Simulation summary

According to DFT-PBEsol, orthorhombic ordered Hf0.75Ti0.25O2 [No. 71] has an ε(0) of 50.1.

According to MACE-MPA-0 (machine-learned potential), a neutral Nb-on-Mo antisite in NbMo [Cmmm] (32-atom cell, Mo-rich) has a formation enthalpy of 0.22 eV.

At the r2SCAN+D3(BJ)-ATM level, W incorporated on the Mo sublattice (W_Mo) in orthorhombic MoReS2Te2 [No. 44] (1 out of 4) shows a DOS within ~0.4 eV of E_F of 0.388 states/eV per atom.

According to PET-OMat-S (machine-learned potential), Sn substituting for Hf in HfO2 [P42/nmc] (1 in 8) has a ΔE_sub of 6.13 eV.

According to DFT-PBEsol, a (110)-oriented monoclinic ordered W0.5Mo0.5GeSi surface [No. 12] (9.0 Å thick) has an average nearest-neighbor distance of 2.570 angstrom, a height difference between the highest and lowest nuclei in the film of 8.020 angstrom and a shortest interatomic contact of 2.520 angstrom.

At the r2SCAN+rVV10 level, Y2Pd2Pb [P4/mbm] (remark: doubtful) shows a DOS within ~0.2 eV of E_F of 0.503 states/eV per atom.

According to DFT (LDA), an atomically thin sheet of trigonal YMoSe3 [No. 156] (2 monolayers) has a DOS within ~0.2 eV of E_F of 0.908 states/eV per atom and a maximum local spin moment of 0.000 μ_B.

At the PBE+D3(BJ) level, TiZrS2Se2 [P-3m1] shows a DOS within ~0.4 eV of E_F of 0.275 states/eV per atom.

According to DFT-PBE, orthorhombic ordered In0.25Al0.75As0.5Sb0.5 [No. 25] has a formation enthalpy of -0.25 eV per atom.

According to DFT-r2SCAN, a neutral Te-on-As antisite (Te_As) in a sheet of arsenic telluride (As2Te3) (periodic cell with 30 atoms) has a thickness t measured between outermost atomic centres of 3.590 angstrom, a mean outward relaxation of the nearest neighbours around the defect of 0.170 angstrom and a maximum change in position of a host atom of 0.321 angstrom.

At the SevenNet-l3i5 (machine-learned potential) level, Zn2Ge2As3P [C2] shows a B_0 of 66 GPa.

According to PBE+SOC, Cd substituting for In in Au3In [Pmmn] (12.5% Cd) has a DOS within ~0.4 eV of E_F of 0.307 states/eV per atom.

At the SevenNet-l3i5 (machine-learned potential) level, Sc incorporated on the vanadium sublattice (Sc_V) in trigonal MoVS3Se [No. 156] (1 out of 4) (remark: doubtful: it includes the strain energy of another functional's geometry) shows a ΔE_sub of -0.45 eV.

According to DFT-PBE, Na4PdPtAs4 [C2/m] has a DOS within ~0.4 eV of E_F of 0.183 states/eV per atom and an excess enthalpy over a mechanical mixture of Cmcm Na2PdAs2 and Cmcm Na2PtAs2 of 2.519 meV per atom.

According to DFT (LDA), a sheet of Sn2S3Se [Pmn21] (2 layers) (remark: doubtful) has an ionisation energy of 6.33 eV.

At the r2SCAN+rVV10 level, TiSn2Si3O12 [P2] shows a CBM effective mass of 0.78 m_e.

At the r2SCAN+rVV10 level, an atomically thin sheet of monoclinic H4FeMnO4 [No. 10] (2 monolayers) (remark: not the ground state) shows a total magnetic moment per atom of 0.90 Bohr magnetons per atom.

According to r2SCAN+rVV10, monoclinic NbMo2WS3Se5 [No. 6] (remark: doubtful: it includes the strain energy of another functional's geometry) has an excess enthalpy over a mechanical mixture of Pm NbW3S3Se5 and Pm NbMo3S3Se5 of -3.028 meV per atom.

At the PBE+D3(BJ) level, a sheet of Hg3AsSe4I [P63mc] (1 layer) shows an average nearest-neighbor distance of 2.575 angstrom, a thickness t measured between outermost atomic centres of 3.618 angstrom and an a-axis length of 7.665 angstrom.

According to DFT-HSE06, a (11-20)-oriented rhombohedral ordered In0.5Ga0.5P0.5As0.5 surface [No. 160] (8.1 Å thick) has an electron affinity of 3.63 eV.

At the MACE-MPA-0 (machine-learned potential) level, Cu2AlGaS4 [I-4] shows an atomic volume of 19.0 Å3/atom.

At the SevenNet-l3i5 (machine-learned potential) level, cubic ordered SrZr0.5Ti0.5O3 [No. 225] shows an atomic volume of 13.5 Å3/atom.

At the PET-OMAD-S+D3(BJ) (machine-learned potential) level, orthorhombic ordered Cd0.75Zn0.25Te0.75Se0.25 [No. 38] shows a polycrystalline shear wave velocity of 1.586 km/s and an elastic Debye temperature θ_D of 171.2 K.

At the DFT-PBEsol level, Cl incorporated on the O sublattice (Cl_O) (site 2 of 3) in monoclinic Mg3Zn2HgO6 [No. 5] (1 out of 18) shows an a-axis length of 10.42 angstrom, a cell parameter along the b axis of 4.747 angstrom, a length of lattice vector c of 6.624 angstrom, an average distance from the dopant site to its 3 nearest neighbors of 2.416 angstrom and a change in average atomic volume of 3.595 %.